First-principles data

With HSE, we obtain for a vacant N site close to the coherent, pseudomorphic Al0.25Ga0.75N/GaN(0001) interface (3.5 Å from interface 1 into the Al0.25Ga0.75N facing the Ga-polar (0001) face of GaN, bonded to 1 Al plus 3 Ga) (remark: one site in one model; one charge is only metastable; this method missed its lab check) a vertical trap level above EV of GaN, charge state 0 → -1 of 3.94 eV, a relaxation energy after the vertical transition from charge 0 to -1 of 0.55 eV, a vertical trap level above EV of GaN, charge state -1 → 0 of 2.63 eV, a relaxation energy after the vertical transition from charge -1 to 0 of 0.76 eV and a configuration-coordinate difference ΔQ between the 0 and -1 charge states of 2.8 amu^½ Å.
With HSE, we obtain for a Ga vacancy near the interface of Al2O3 on GaN(0001) (in GaN, 6.1 Å from interface 1 (GaN (0001), Ga face, against Al2O3), 4 N neighbours) (remark: one site in one model; a metastable level; the defect moves or rebonds away from this site; this method missed its lab check; includes rebonding) a vertical trap level above EV of GaN, charge state +3 → +2 of 2.13 eV, a relaxation energy after the vertical transition from charge +3 to +2 of 1.20 eV, a vertical trap level above EV of GaN, charge state +2 → +3 of -0.34 eV, a relaxation energy after the vertical transition from charge +2 to +3 of 1.26 eV and a configuration-coordinate difference ΔQ between the +3 and +2 charge states of 14.2 amu^½ Å.
Calculations on V_N near the interfaces of Si3N4 on polar-terminated GaN (d = 3.9 Å from interface 1 into GaN, (0001) Ga-face of GaN abutting Si3N4, NN: 4 Ga) with HSE (remark: one site in one model; this method missed its lab check; includes rebonding) yield a vertical trap level above EV of GaN, charge state 0 → -1 of 3.82 eV, a relaxation energy after the vertical transition from charge 0 to -1 of 0.72 eV, a vertical trap level above EV of GaN, charge state -1 → 0 of 2.32 eV, a relaxation energy after the vertical transition from charge -1 to 0 of 0.78 eV and a configuration-coordinate difference ΔQ between the 0 and -1 charge states of 3.9 amu^½ Å.